Formula	Space group	System	Functional	Remark	Result
amorphous In-Ga-Zn oxide (In:Ga:Zn = 1:1:4)	-	hydroxyl's O at interstitial H (charge -1; with two electrons trapped on metals)	LAK ΔSCF on r2SCAN geometries	a learned potential made the glass; most sites may ionize in a larger cell; some sites aren't minima in HSE06; some sites include a lasting rearrangement of the glass; most sites are probably less stable than at charge +1	scatter (1σ) of the core-level O 1s binding-energy shift (over 26 sites) 0.55 eV
elemental silicon	-	Au_Si-H_i associate, in its lowest form at each charge	r2SCAN meta-GGA	the spin is unsure	lowest principal value of the elastic dipole (positive if it expands the crystal) (charge 0) 0.5 eV; middle principal value of the elastic dipole (positive if it expands the crystal) (charge 0) 1.7 eV; highest principal value of the elastic dipole (positive if it expands the crystal) (charge 0) 9.2 eV
dipalladium silicide	P-62m	unsupported (11-20) film with a thickness of 0.32 nm, made, 5 atomic layers, unlike faces with the top one Pd-terminated and cut 0.44 Å above the next Pd layer, 300 K, current along [1-100]	PBEsol + non-self-consistent spin-orbit coupling on rescaled r2SCAN geometries	not checked against measurements	ballistic conductance per width (Fermi level shifted by -0.1 eV) 1.33 G₀/nm
gaseous ZrCl2(NH2)	-	name: amidodichlorozirconium	binary-encounter-Bethe (BEB) theory on G0W0 levels//ωB97X-D3(BJ)	not checked against measurements	total electron-impact ionization cross section at 8 eV 0.0976 Å²; total electron-impact ionization cross section at 10 eV 0.393 Å²; total electron-impact ionization cross section at 12 eV 0.818 Å²; total electron-impact ionization cross section at 15 eV 3.06 Å²; total electron-impact ionization cross section at 20 eV 6.58 Å²; total electron-impact ionization cross section at 30 eV 10.9 Å²
S vacancy with added Cl near the interface of amorphous SiO2 on monolayer MoS2	-	1.5 Å into the monolayer MoS2 from interface 1	HSE06+D3(BJ)	one site in one model; shallow levels aren't counted	stable charge with the Fermi level at the VBM of monolayer MoS2 1 e; stable charge with the Fermi level at the CBM of monolayer MoS2 -1 e
bond scission in adsorbed CH3CCHC(CH2)O yielding CH2CCHC(CH2)O* + H* on the Ni/Si termination of NiSi(010) (Miller indices for b < a < c)	-	-	r2SCAN+rVV10//rev-vdW-DF2	the same calculation in rev-vdW-DF2 missed its lab check	activation barrier from the adsorbed reactant 1.01 eV
clean Mo(110)	-	surface Mo atom (bonded to H and 10 Mo, and to C of the adsorbate; level with the adsorbate-free surface's top heavy atom) beside intact adsorbed HCHO, coverage 0.89 per nm²	r2SCAN+rVV10	-	bond length Mo-H 2.08 Å; shortest bond length Mo-Mo 2.64 Å; longest bond length Mo-Mo 3.27 Å; bond length Mo-C (to the adsorbate) 2.27 Å
wurtzite AlN co-doped with B (12.5% of cation sites) and Gd (12.5% of cation sites)	-	stress-free, one quasi-random Al36B6Gd6N48 cell, uniform polarization reversal through the layered hexagonal structure	DFT (PBEsol)	the same calculation in r2SCAN+rVV10 missed its lab check; real films switch at far lower fields	intrinsic coercive field from the path's steepest slope (forward) 52.9 MV/cm; intrinsic coercive field from the path's steepest slope (backward) 47.0 MV/cm
a-InGaZnO (In:Ga:Zn = 3:2:1)	-	Ga atom (bonded to 4 O; 2.65 Å from the defect) at an O vacancy (charge +2; the missing O was bonded to 1 In, 2 Ga and 1 Zn; nearest metals In at 2.3 Å, Zn at 2.4 Å, Ga at 2.6 Å, Ga at 2.7 Å and Ga at 3.1 Å)	r2SCAN meta-GGA	such values missed their lab check; a learned potential made the glass	quadrupole coupling C_Q of ⁷¹Ga -21.4 MHz; field-gradient asymmetry η 0.76
reaction Ru(dmpd)* → Ru* + dmpd* on Ru(10-15) precovered with 13.3 O per nm²	-	1.35 nm² cell, dmpd: 2,4-dimethylpentadienyl	harmonic transition-state theory on rev-vdW-DF2	this method missed its lab check on clean surfaces' barriers; the layer rearranges into a higher form than its reference, and a lower one may exist; the surface itself rearranges; the search may have missed a lower arrangement of the layer; only an estimate, as no saddle converged	log10 of the backward rate constant in s⁻¹ (300 °C, per site at unit coverages) -6.2
hexagonal 2H-WSe2 (P63/mmc) with W sites 4.17% occupied by Tc (6.7×10²⁰ dopants/cm³)	-	bulk layered crystal, periodic array of neutral dopants, at the undoped r2SCAN+rVV10 lattice, site symmetry mm2, no spin-orbit coupling	LAK on r2SCAN+rVV10 geometries	not checked against measurements; another form is close in energy, and other methods may prefer it; one dopant per cell can't show mixed charge states	number of free carriers per dopant in the host's bands 0.00
clean Ta(110)	-	N atom (bonded to H and 2 Si, and to Ta of the surface) of intact adsorbed SiMe3(NHSiMe3), coverage 0.81 per nm²	r2SCAN on r2SCAN+rVV10 geometries	-	Bader charge of N (ground state) -1.97 e; Bader charge of N (with the core hole, counting its charge) -1.65 e; adsorbate's gain of Bader electrons with the core hole (which overstates the charge transfer) 0.48